Simulation summary

DFT (r2SCAN) gives YMn3O5 in P2_1/m, #11 a maximum local magnetic moment of 3.96 μB, a μ0M of 0.00 T and a ferromagnetic stabilization energy relative to the lowest competing magnetic order of -58.6 meV per magnetic atom.

DFT (r2SCAN) predicts that ScCoGaAl4 in P4/mmm, #123 has a net magnetization of 0.00 μB per atom.

DFT (PBE) predicts that dichromium pentafluoride in C2/m, #12 has a calculated density of 3.22 g/cm³, an energy above the lowest-energy combination of other phases of 60 meV/atom and an E_coh of 4.47 eV atom⁻¹.

DFT (PBEsol) predicts that RbTiCl4 in Cmcm, #63 has a frontier d-band width W of 1.15 eV, a maximum hopping amplitude t_max of the frontier d bands of 0.147 eV and an energy spread of the frontier d-orbital levels of 0.08 eV.